First-principles data

At the mBJ level, LiTiIrSn (space group F-43m) shows a median energy of optical excitations of 3.157 eV.
According to LAK, PbCdSnSe3 (space group C2) has a median energy of optical excitations of 3.107 eV.
According to HSE06+BSE, lead zirconate (space group R-3c) has a median energy of optical excitations of 6.005 eV.
At the r2SCAN level, M'-yttrium tantalate shows a median energy of optical excitations of 9.241 eV.
According to r²SCAN0, HfTiSnS6 (space group Cm) has a median energy of optical excitations of 6.154 eV.
At the OFR2 level, Ru_Si in HP3-silicon disulfide (1/8 substitution) shows a median energy of optical excitations of 5.375 eV.
According to PBEsol, CdCsO4TiTl (space group I-4) has a median energy of optical excitations of 6.402 eV.